First-principles data

Compound & Space group & Functional & Atomic volume [Å3/atom] \\
\hline
Hf$_{2}$TiSiC$_{4}$ & P3m1, No. 156 & HSE06 hybrid DFT & 14 \\